First-principles data

| crystal | space group | functional | result |
|---|---|---|---|
| TlAuH2Cl8 | P-1 | r2SCAN+rVV10 | m_h at 10° to the (100) plane normal 2.1 m_e; m_h* (9° from b) 3.7 m_e; hole effective mass m_h* at 5° from the (001) normal 42 m_e |
| AlCo₂Ir₂MgTi₂ | P4̄m2, no. 115 | r2SCAN | intraband plasma frequency 3.63 eV; r.m.s. Fermi speed 4.99 ×10⁵ m/s; figure of merit ρ_0λ 19.5 ×10⁻¹⁶ Ω m²; lowest Drude plasma frequency 3.62 eV; ħω_p (max) 3.66 eV; electrical resistivity times electron mean free path (ρ·λ) for transport along the best axis 19.4 ×10⁻¹⁶ Ω m² |
| C₄N₃Ti₈ | C2/m, no. 12 | r2SCAN | average QTAIM charge of Ti 1.65 e; average QTAIM charge of C -1.95 e; average QTAIM charge of N -1.81 e |
| CuF₆Y | R3̄, no. 148 | r2SCAN | C11 45.4 GPa; C12 -11.5 GPa; C13 21.3 GPa; C33 78.0 GPa; C44 45.5 GPa; C14 -20.5 GPa |